Computed values

monoclinic CdZnSSe (P2/m) / PET-OMat-S (machine-learned potential) / E_form -0.42 eV/atom
trigonal Sn3Zr2SSe9 (P3m1) / rev-vdW-DF2 / E_form -0.76 eV/atom
tetragonal K4Zn4As2BiSb (I4mm) / r2SCAN+SOC / E_form -0.46 eV/atom
orthorhombic ordered Cd0.5Zn0.5Te (Pna21) / MS-B86bl (remark: doubtful: it includes the strain energy of another functional's geometry) / E_form -0.43 eV/atom
tetragonal Ba2ScAgO4 (P4/mmm) / DFT-HSE06 / E_form -2.60 eV/atom
monoclinic Mo2Re2S7Te (Pm) / rVV10 / E_form -0.57 eV/atom
CaS2 (C2/c) / TM (remark: doubtful: it includes the strain energy of another functional's geometry) / E_form -1.49 eV/atom
rhombohedral Al4BAs4Sb (R3m) / DFT-r2SCAN / E_form -0.26 eV/atom
rhombohedral Au3AgIn4 (R3) / DFT (LDA) / E_form -0.16 eV/atom
orthorhombic RbMgInTe2 (Cmme) / PET-MAD-S 1.6 (machine-learned potential) / E_form -0.78 eV/atom
trigonal ordered In0.5Ga0.5As (P3m1) / SCAN / E_form -0.31 eV/atom
orthorhombic Si3O4 (Pbam) / r2SCAN+rVV10 (remark: doubtful: it includes the strain energy of another functional's geometry) / E_form -2.12 eV/atom